DFT results

CoCp2 adsorbed on hydroxylated anatase TiO2(001), with 4.7 terminal OH per nm², coverage 0.78 × 10¹⁴ cm⁻², molecular state by r²SCAN+rVV10 (remark: the gap nearly closes, so it's sensitive to the cell and method; the real surface's reconstruction is left out) -> deformation energy of the surface 0.33 eV, deformation energy of the adsorbate 0.17 eV, interaction energy of the deformed adsorbate and surface -1.74 eV, nonlocal dispersion term of the adsorption energy -0.48 eV
ZrCl4 adsorbed on α-cristobalite SiO2(101) with 4.9 F per nm², coverage 0.61 per nm², intact by r²SCAN+rVV10 -> deformation energy of the surface 0.04 eV, deformation energy of the adsorbate 0.12 eV, interaction energy of the deformed adsorbate and surface -0.64 eV, nonlocal dispersion term of the adsorption energy -0.28 eV, zero-point energy change on adsorption 0.01 eV, highest harmonic wavenumber of the adsorbate 416 cm-1
CF2 adsorbed on bare W(110), coverage 0.88 per nm², intact by r²SCAN+rVV10 (remark: at best metastable, as a reacted form is lower in r2SCAN+rVV10) -> deformation energy of the surface 0.12 eV, deformation energy of the adsorbate 0.40 eV, interaction energy of the deformed adsorbate and surface -3.31 eV, nonlocal dispersion term of the adsorption energy -0.26 eV, zero-point energy change on adsorption 0.03 eV, highest harmonic wavenumber of the adsorbate 903 cm-1
BF3/Co(0001), clean surface, coverage 1.19 × 10¹⁴ cm⁻², molecular state by r²SCAN+rVV10 -> deformation energy of the surface 0.00 eV, deformation energy of the adsorbate 0.01 eV, interaction energy of the deformed adsorbate and surface -0.31 eV, nonlocal dispersion term of the adsorption energy -0.19 eV, zero-point energy change on adsorption 0.00 eV, highest harmonic wavenumber of the adsorbate 1420 cm-1